Simulation summary

formula  space group  observed  method  remark  result
HfZrO4  I41md  -  hybrid DFT (HSE06)  -  high-frequency dielectric constant ε$_∞$ 4.52; refractive index 2.13; optical birefringence 0.099; optical reflectivity at photon energies below E$_g$ 0.130; α$_{el}$ 8.66 Å³ per formula unit
YPtCrO6  P-31c  -  hybrid DFT (HSE06)  -  high-frequency dielectric constant ε$_∞$ 11.1; refractive index 3.33; optical birefringence 1.203; optical reflectivity at photon energies below E$_g$ 0.290; α$_{el}$ 19.7 Å³ per formula unit
ZrMgN$_2$  No. 62  -  hybrid DFT (HSE06)  -  high-frequency dielectric constant ε$_∞$ 5.82; refractive index 2.41; optical birefringence 0.192; optical reflectivity at photon energies below E$_g$ 0.171; α$_{el}$ 7.82 Å³ per formula unit
huntite-type SmFe3(BO3)4  -  -  hybrid DFT (HSE06)  -  high-frequency dielectric constant ε$_∞$ 3.86; refractive index 1.97; optical birefringence 0.083; optical reflectivity at photon energies below E$_g$ 0.106; α$_{el}$ 23.6 Å³ per formula unit
In$_2$SiSeS$_2$  No. 2  -  r2SCAN and r2SCAN+rVV10  -  high-frequency dielectric constant ε$_∞$ 8.67; lattice contribution to the permittivity ε$_{latt}$ 36.3; refractive index 2.95; optical birefringence 0.392; optical reflectivity at photon energies below E$_g$ 0.243; α$_{el}$ 26.6 Å³ per formula unit
LiSr3IrO6  C2/c  -  r2SCAN and HSE06  -  high-frequency dielectric constant ε$_∞$ 4.36; lattice contribution to the permittivity ε$_{latt}$ 9.38; refractive index 2.09; optical birefringence 0.026; optical reflectivity at photon energies below E$_g$ 0.124; α$_{el}$ 18.8 Å³ per formula unit
Ni$_2$MgF$_6$  No. 162  -  r2SCAN+U and HSE06  -  high-frequency dielectric constant ε$_∞$ 2.26; lattice contribution to the permittivity ε$_{latt}$ 2.99; refractive index 1.50; optical birefringence 0.047; optical reflectivity at photon energies below E$_g$ 0.041; α$_{el}$ 6.91 Å³ per formula unit
PtCaO$_3$  No. 63  -  hybrid DFT (HSE06)  -  high-frequency dielectric constant ε$_∞$ 5.68; refractive index 2.38; optical birefringence 0.477; optical reflectivity at photon energies below E$_g$ 0.167; α$_{el}$ 8.31 Å³ per formula unit
Al$_7$FeBi$_4$O$_{18}$  No. 3  -  hybrid DFT (HSE06)  -  high-frequency dielectric constant ε$_∞$ 3.94; refractive index 1.99; optical birefringence 0.070; optical reflectivity at photon energies below E$_g$ 0.109; α$_{el}$ 43.2 Å³ per formula unit
α-Al$_2$Ca$_3$N$_4$  -  -  DFT (r2SCAN)  -  high-frequency dielectric constant ε$_∞$ 5.11; lattice contribution to the permittivity ε$_{latt}$ 10.3; refractive index 2.26; optical birefringence 0.053; optical reflectivity at photon energies below E$_g$ 0.149; α$_{el}$ 16.8 Å³ per formula unit
gamma-VLi$_3$O$_4$  -  -  DFT (r2SCAN)  -  high-frequency dielectric constant ε$_∞$ 3.00; lattice contribution to the permittivity ε$_{latt}$ 3.58; refractive index 1.73; optical birefringence 0.044; optical reflectivity at photon energies below E$_g$ 0.072; α$_{el}$ 8.19 Å³ per formula unit
Bi$_3$Ba$_4$NaO$_{12}$  No. 229  -  hybrid DFT (HSE06)  -  high-frequency dielectric constant ε$_∞$ 4.29; refractive index 2.07; optical birefringence 0.000; optical reflectivity at photon energies below E$_g$ 0.122; α$_{el}$ 39.1 Å³ per formula unit
TiCr$_2$ZnO$_6$  No. 146  -  hybrid DFT (HSE06)  -  high-frequency dielectric constant ε$_∞$ 5.05; refractive index 2.25; optical birefringence 0.061; optical reflectivity at photon energies below E$_g$ 0.147; α$_{el}$ 13.7 Å³ per formula unit
AlIrTiMg  No. 216  -  DFT (r2SCAN)  -  high-frequency dielectric constant ε$_∞$ 19.0; lattice contribution to the permittivity ε$_{latt}$ 17.4; refractive index 4.35; optical birefringence 0.000; optical reflectivity at photon energies below E$_g$ 0.392; α$_{el}$ 12.3 Å³ per formula unit
WYB$_4$  No. 55  -  DFT (r2SCAN)  -  high-frequency dielectric constant ε$_∞$ 29.1; lattice contribution to the permittivity ε$_{latt}$ 5.83; refractive index 5.40; optical birefringence 0.479; optical reflectivity at photon energies below E$_g$ 0.473; α$_{el}$ 13.7 Å³ per formula unit
Mg$_2$SeO$_3$F$_2$  No. 62  -  hybrid DFT (HSE06)  -  high-frequency dielectric constant ε$_∞$ 2.62; refractive index 1.62; optical birefringence 0.085; optical reflectivity at photon energies below E$_g$ 0.056; α$_{el}$ 7.86 Å³ per formula unit
PuSO$_7$Te  No. 14  -  hybrid DFT (HSE06)  -  high-frequency dielectric constant ε$_∞$ 3.92; refractive index 1.98; optical birefringence 0.213; optical reflectivity at photon energies below E$_g$ 0.108; α$_{el}$ 15.3 Å³ per formula unit
PdSeO$_3$  No. 11  -  r2SCAN and r2SCAN+rVV10  -  high-frequency dielectric constant ε$_∞$ 4.82; lattice contribution to the permittivity ε$_{latt}$ 1.81; refractive index 2.19; optical birefringence 0.402; optical reflectivity at photon energies below E$_g$ 0.140; α$_{el}$ 10.0 Å³ per formula unit
AgMgF3  Pnma  -  hybrid DFT (HSE06)  -  high-frequency dielectric constant ε$_∞$ 2.45; refractive index 1.56; optical birefringence 0.004; optical reflectivity at photon energies below E$_g$ 0.048; α$_{el}$ 4.63 Å³ per formula unit
Be$_2$PbK$_2$F$_8$  No. 166  -  hybrid DFT (HSE06)  -  high-frequency dielectric constant ε$_∞$ 2.23; refractive index 1.49; optical birefringence 0.002; optical reflectivity at photon energies below E$_g$ 0.039; α$_{el}$ 12.0 Å³ per formula unit
Ti$_3$Sr$_2$O$_8$  No. 12  -  hybrid DFT (HSE06)  -  high-frequency dielectric constant ε$_∞$ 4.02; refractive index 2.01; optical birefringence 0.250; optical reflectivity at photon energies below E$_g$ 0.112; α$_{el}$ 20.7 Å³ per formula unit
RhGaSr$_3$O$_6$  No. 167  -  DFT (r2SCAN)  -  high-frequency dielectric constant ε$_∞$ 4.44; lattice contribution to the permittivity ε$_{latt}$ 9.01; refractive index 2.11; optical birefringence 0.214; optical reflectivity at photon energies below E$_g$ 0.127; α$_{el}$ 18.6 Å³ per formula unit
AlCuP$_2$S$_6$  No. 146  -  hybrid DFT (HSE06)  -  high-frequency dielectric constant ε$_∞$ 5.79; refractive index 2.41; optical birefringence 0.544; optical reflectivity at photon energies below E$_g$ 0.170; α$_{el}$ 29.0 Å³ per formula unit
Na$_5$P$_3$O$_{10}$  No. 15  Na5P3O10 (β): refractive index = 1.47 (at 589 nm, least principal value)  hybrid DFT (HSE06)  -  high-frequency dielectric constant ε$_∞$ 2.19; refractive index 1.48; optical birefringence 0.030; optical reflectivity at photon energies below E$_g$ 0.038; α$_{el}$ 15.7 Å³ per formula unit
LuYO3  Pnma  -  DFT (r2SCAN)  has imaginary modes  high-frequency dielectric constant ε$_∞$ 4.13; refractive index 2.03; optical birefringence 0.056; optical reflectivity at photon energies below E$_g$ 0.116; α$_{el}$ 8.22 Å³ per formula unit; highest LO frequency of the IR-active modes 657 cm-1
Li$_2$B$_3$O$_4$F$_3$  No. 19  -  DFT (r2SCAN)  -  high-frequency dielectric constant ε$_∞$ 2.02; lattice contribution to the permittivity ε$_{latt}$ 2.11; refractive index 1.42; optical birefringence 0.077; optical reflectivity at photon energies below E$_g$ 0.030; α$_{el}$ 7.87 Å³ per formula unit
AlSiCN  No. 156  -  hybrid DFT (HSE06)  -  high-frequency dielectric constant ε$_∞$ 5.26; refractive index 2.29; optical birefringence 0.004; optical reflectivity at photon energies below E$_g$ 0.154; α$_{el}$ 5.82 Å³ per formula unit
NbBa$_3$NaO$_6$  No. 167  -  hybrid DFT (HSE06)  -  high-frequency dielectric constant ε$_∞$ 3.79; refractive index 1.95; optical birefringence 0.065; optical reflectivity at photon energies below E$_g$ 0.103; α$_{el}$ 21.0 Å³ per formula unit
PrY3S6  P2_1/m  -  DFT (r2SCAN)  -  high-frequency dielectric constant ε$_∞$ 6.27; lattice contribution to the permittivity ε$_{latt}$ 9.10; refractive index 2.50; optical birefringence 0.044; optical reflectivity at photon energies below E$_g$ 0.184; α$_{el}$ 36.4 Å³ per formula unit
Bi$_3$O$_4$Cl  No. 15  -  hybrid DFT (HSE06)  -  high-frequency dielectric constant ε$_∞$ 4.73; refractive index 2.18; optical birefringence 0.053; optical reflectivity at photon energies below E$_g$ 0.137; α$_{el}$ 20.2 Å³ per formula unit
MgNi4O8  R-3m  -  r2SCAN+U and HSE06  -  high-frequency dielectric constant ε$_∞$ 6.67; lattice contribution to the permittivity ε$_{latt}$ 3.41; refractive index 2.58; optical birefringence 0.868; optical reflectivity at photon energies below E$_g$ 0.195; α$_{el}$ 20.9 Å³ per formula unit
Ga$_2$ZnTe$_3$Se  No. 1  -  r2SCAN and r2SCAN+rVV10  -  high-frequency dielectric constant ε$_∞$ 8.59; lattice contribution to the permittivity ε$_{latt}$ 2.74; refractive index 2.93; optical birefringence 0.111; optical reflectivity at photon energies below E$_g$ 0.241; α$_{el}$ 34.1 Å³ per formula unit